Computed values

With DFT-HSE06, we obtain for the vacancy–N complex (V_In–N_O) in InGaZnO4 in P2/m, monoclinic (Ga and Zn ordered in rows, charge +1, spin 1/2, on the In site with 6 O at a mean 2.19 Å and the O site with 1 Ga and 3 In at a mean 2.15 Å, about C1 symmetry, nucleus: O with 1 N at 1.37 Å and 2 In at 2.21 to 2.26 Å, 1.37 Å from the atom with the most spin) a ¹⁷O principal hyperfine coupling constant (smallest in magnitude) of 4.10 MHz, an intermediate-magnitude principal value of the ¹⁷O hyperfine tensor of 7.01 MHz, a largest-magnitude principal value of the ¹⁷O hyperfine tensor of -70.4 MHz and a core-polarization contribution to the ¹⁷O isotropic hyperfine coupling constant of 18.8 MHz.

Calculations on the N–F complex (N_O–F_O) in hexagonal La2O3 (charge -1, spin 1/2, on the O site with 6 La at a mean 2.73 Å and the O site with 4 La at a mean 2.39 Å, about Cs symmetry, nucleus: O with 4 La at 2.32 to 2.46 Å, 2.46 Å from the atom with the most spin, mean of 2 alike) with DFT-HSE06 (remark: this charge is never the stable one; the defect's images may have set the spin's place) yield a ¹⁷O principal hyperfine coupling constant (smallest in magnitude) of 0.92 MHz, an intermediate-magnitude principal value of the ¹⁷O hyperfine tensor of 0.98 MHz, a largest-magnitude principal value of the ¹⁷O hyperfine tensor of -9.45 MHz and a core-polarization contribution to the ¹⁷O isotropic hyperfine coupling constant of 2.46 MHz.

With DFT-HSE06, we obtain for the Ta–Al complex (Ta_Hf–Al_Hf) in monoclinic HfO2 (charge +1, spin 1/2, about C1 symmetry, nucleus: O with 3 Hf at 2.03 to 2.16 Å, 2.94 Å from the atom with the most spin) (remark: a lower, rearranged state exists) a ¹⁷O principal hyperfine coupling constant (smallest in magnitude) of 0.35 MHz, an intermediate-magnitude principal value of the ¹⁷O hyperfine tensor of 0.61 MHz, a largest-magnitude principal value of the ¹⁷O hyperfine tensor of -11.5 MHz and a core-polarization contribution to the ¹⁷O isotropic hyperfine coupling constant of 3.21 MHz.

With DFT-HSE06, we obtain for the P–Al complex (P_Si–Al_Si) in Si2N2O in Cmc21, orthorhombic (charge +1, spin 1/2, about C1 symmetry, nucleus: O with 2 Si at 1.62 Å, 2.68 Å from the atom with the most spin) a ¹⁷O principal hyperfine coupling constant (smallest in magnitude) of 0.19 MHz, an intermediate-magnitude principal value of the ¹⁷O hyperfine tensor of 0.28 MHz, a largest-magnitude principal value of the ¹⁷O hyperfine tensor of -15.6 MHz and a core-polarization contribution to the ¹⁷O isotropic hyperfine coupling constant of 4.12 MHz.

Calculations on the H–Al complex (H_i–Al_Si) in zircon-type HfSiO4 (charge +1, spin 1/2, about C1 symmetry, nucleus: O with 1 Si at 1.63 Å and 2 Hf at 2.11 to 2.31 Å, 2.83 Å from the atom with the most spin) with DFT-HSE06 yield a ¹⁷O principal hyperfine coupling constant (smallest in magnitude) of 0.43 MHz, an intermediate-magnitude principal value of the ¹⁷O hyperfine tensor of 0.54 MHz, a largest-magnitude principal value of the ¹⁷O hyperfine tensor of -12.6 MHz and a core-polarization contribution to the ¹⁷O isotropic hyperfine coupling constant of 3.38 MHz.

With DFT-HSE06, we obtain for the vacancy–Hf complex (V_In–Hf_In) in c-In2O3 (charge -1, spin 1/2, on the In site with 6 O at a mean 2.18 Å and the In site with 6 O at a mean 2.19 Å, about C1 symmetry, nucleus: O with 4 In at 2.16 to 2.22 Å, 2.66 Å from the atom with the most spin) (remark: this charge is never the stable one) a ¹⁷O principal hyperfine coupling constant (smallest in magnitude) of 3.54 MHz, an intermediate-magnitude principal value of the ¹⁷O hyperfine tensor of 3.89 MHz, a largest-magnitude principal value of the ¹⁷O hyperfine tensor of -26.9 MHz and a core-polarization contribution to the ¹⁷O isotropic hyperfine coupling constant of 8.43 MHz.

With DFT-HSE06, we obtain for the Hf–F complex (Hf_Al–F_O) in α-Al2O3 (charge +1, spin 1/2, about C1 symmetry, nucleus: O with 4 Al at 1.83 to 2.01 Å, 3.48 Å from the atom with the most spin) a ¹⁷O principal hyperfine coupling constant (smallest in magnitude) of -15.7 MHz, an intermediate-magnitude principal value of the ¹⁷O hyperfine tensor of -15.7 MHz, a largest-magnitude principal value of the ¹⁷O hyperfine tensor of -20.8 MHz and a core-polarization contribution to the ¹⁷O isotropic hyperfine coupling constant of 0.86 MHz.

With DFT-HSE06, we obtain for a Fe atom occupying a Zr lattice site in monoclinic ZrO2 in P21/c, monoclinic (charge -2, spin 2, about C1 symmetry, nucleus: O with 3 Zr at 2.09 to 2.21 Å and 1 Fe at 2.29 Å, 2.29 Å from the atom with the most spin) a ¹⁷O principal hyperfine coupling constant (smallest in magnitude) of -4.82 MHz, an intermediate-magnitude principal value of the ¹⁷O hyperfine tensor of -5.22 MHz, a largest-magnitude principal value of the ¹⁷O hyperfine tensor of -9.99 MHz and a core-polarization contribution to the ¹⁷O isotropic hyperfine coupling constant of 0.77 MHz.

Calculations on Al on Si's site next to interstitial K in α-quartz SiO2 in P3221 (charge +1, spin 1/2, about C1 symmetry, nucleus: O with 1 Si at 1.63 Å, 1 Al at 1.75 Å and 1 K at 2.87 Å, 2.37 Å from the atom with the most spin) with DFT-HSE06 (remark: HSE06, which gave the structure, may spread the hole too far) yield a ¹⁷O principal hyperfine coupling constant (smallest in magnitude) of 23.0 MHz, an intermediate-magnitude principal value of the ¹⁷O hyperfine tensor of 23.8 MHz, a largest-magnitude principal value of the ¹⁷O hyperfine tensor of -151 MHz and a core-polarization contribution to the ¹⁷O isotropic hyperfine coupling constant of 48.6 MHz.

With DFT-HSE06, we obtain for a Tc atom occupying a Ti lattice site in rutile (TiO2) (charge +1, spin 1, about C2 symmetry, nucleus: O with 1 Tc at 1.85 Å and 2 Ti at 2.08 Å, 1.85 Å from the atom with the most spin) a ¹⁷O principal hyperfine coupling constant (smallest in magnitude) of 5.69 MHz, an intermediate-magnitude principal value of the ¹⁷O hyperfine tensor of 9.49 MHz, a largest-magnitude principal value of the ¹⁷O hyperfine tensor of -14.0 MHz and a core-polarization contribution to the ¹⁷O isotropic hyperfine coupling constant of 3.01 MHz.

With DFT-HSE06, we obtain for La on Zr's site next to La on Zr's site in ZrSiO4 in I41/amd (charge -1, spin 1/2, about Cs symmetry, nucleus: O with 1 Si at 1.60 Å and 2 La at 2.32 to 2.38 Å, 2.9 Å from the atom with the most spin) a ¹⁷O principal hyperfine coupling constant (smallest in magnitude) of 8.08 MHz, an intermediate-magnitude principal value of the ¹⁷O hyperfine tensor of 8.11 MHz, a largest-magnitude principal value of the ¹⁷O hyperfine tensor of -50.8 MHz and a core-polarization contribution to the ¹⁷O isotropic hyperfine coupling constant of 16.8 MHz.

With DFT-HSE06, we obtain for the S–Cu complex (S_O–Cu_Zn) in wurtzite ZnO in P63mc, hexagonal (charge 0, spin 1/2, about Cs symmetry, nucleus: O with 4 Zn at 1.96 to 1.98 Å, 5.33 Å from the atom with the most spin, mean of 2 alike) a ¹⁷O principal hyperfine coupling constant (smallest in magnitude) of -2.05 MHz, an intermediate-magnitude principal value of the ¹⁷O hyperfine tensor of -2.07 MHz, a largest-magnitude principal value of the ¹⁷O hyperfine tensor of -4.13 MHz and a core-polarization contribution to the ¹⁷O isotropic hyperfine coupling constant of 0.48 MHz.